- fourth transition state in the aqueous cleavage of the Si-N bond of Si(NH2)(OH)2-NHSiH3 (a cluster model of silicon nitride) by HF2⁻, 3 further explicit waters, etchant at 1 mol/L, associative path; at this point: Si-N breaks: B3LYP-D4/C-PCM silicon–nitrogen separation along the bond to the leaving group 2.437 Å, imaginary frequency magnitude 164 1/cm
- first intermediate in the aqueous cleavage of the Si-N bond of SiF3-NHSiH3 (a cluster model of silicon nitride) by acid hydrolysis with H3O⁺, 3 further explicit waters, etchant at 1 mol/L, associative path; at this point: adduct: B3LYP-D4/C-PCM silicon–nitrogen separation along the bond to the leaving group 1.723 Å, Si-O bond length (entering group) 1.934 Å, angle between the newly bound group and the leaving group at the reaction center 88 deg
- first transition state in the aqueous cleavage of the Si-N bond of Si(OH)2-NH in the ring Si(OH)2NH(SiH2NH) (a cluster model of silicon nitride) by F⁻, 3 further explicit waters, etchant at 1 mol/L, associative path; at this point: Si-F forms: B3LYP-D4/C-PCM silicon–nitrogen separation along the bond to the leaving group 1.748 Å, imaginary frequency magnitude 114 1/cm, length of the forming Si–F bond 2.357 Å, angle between the forming bond and the leaving-group bond 170 deg
- second transition state for Si-N bond cleavage in the silicon nitride cluster model Si(NH₂)₃-NHSiH₃ by HF in water, 3 further explicit waters, etchant at 1 mol/L, associative path; at this point: H transfer: B3LYP-D4/C-PCM silicon–nitrogen separation along the bond to the leaving group 1.851 Å, imaginary frequency magnitude 276 1/cm
- intermediate in the aqueous cleavage of the Si-N bond of Si(OH)3-NH2 (a cluster model of silicon nitride) by acid hydrolysis with H3O⁺, 1 further explicit water, etchant at 1 mol/L, associative path; at this point: adduct: B3LYP-D4/C-PCM silicon–nitrogen separation along the bond to the leaving group 1.907 Å
- sixth intermediate in the aqueous cleavage of the Si-N bond of Si(NH2)2F-N(SiH3)2 (a cluster model of silicon nitride) by water, 3 further explicit waters, in pure water, associative path; at this point: adduct: B3LYP-D4/C-PCM silicon–nitrogen separation along the bond to the leaving group 2.089 Å
- third transition state in the aqueous cleavage of the Si-N bond of Si(NH2)-NH at a corner of the cage Si4(NH)6, whose other corners bear H (a cluster model of silicon nitride) by F⁻, 3 further explicit waters, etchant at 1 mol/L, associative path; at this point: Si-N breaks: B3LYP-D4/C-PCM silicon–nitrogen separation along the bond to the leaving group 2.499 Å, imaginary frequency magnitude 144 1/cm
- the second transition state in the aqueous cleavage of the Si-N bond of Si(NH2)F2-NH2 (a cluster model of silicon nitride) by water, 3 further explicit waters, in pure water, associative path; at this point: H transfer: B3LYP-D4/C-PCM silicon–nitrogen separation along the bond to the leaving group 1.753 Å, imaginary frequency magnitude 329 1/cm
- transition state of the first step in aqueous-phase Si-N cleavage of the SiCN model compound Si(CH₃)₂(NH₂)-NHSiH₃ by HF plus H₃O⁺, 3 further explicit waters, etchant at 1 mol/L, its parts already together, associative path; at this point: Si-F forms and H transfer: B3LYP-D4/C-PCM silicon–nitrogen separation along the bond to the leaving group 1.746 Å, imaginary frequency magnitude 161 1/cm, length of the forming Si–F bond 2.337 Å, angle between the forming bond and the leaving-group bond 79 deg
- fifth intermediate in the aqueous cleavage of the Si-N bond of Si(NH2)2(OH)-NHSiH3 (a cluster model of silicon nitride) by water (helped by H2PO4⁻), 3 further explicit waters, etchant at 1 mol/L, associative path; at this point: adduct: B3LYP-D4/C-PCM silicon–nitrogen separation along the bond to the leaving group 1.728 Å
- intermediate 1 in the scission of the Si-N bond of SiCN (cluster model Si(OH)₃-NHSi(CH₃)₃) by the OH⁻ anion in an aqueous medium, 3 further explicit waters, etchant at 1 mol/L, associative path; at this point: adduct: B3LYP-D4/C-PCM silicon–nitrogen separation along the bond to the leaving group 1.759 Å
- the transition state of the gas-phase reaction Si(CH3)3(N(CH3)2) + SiF(OSiH3)3 → SiF(CH3)3 + Si(OSiH3)3(N(CH3)2), singlet path; second reactant: a molecular model of a fluoride; surface modeled: silica: ωB97X-D3(BJ) length of the forming Si–N bond 1.81 Å, Mayer bond order of the forming Si-N bond 0.87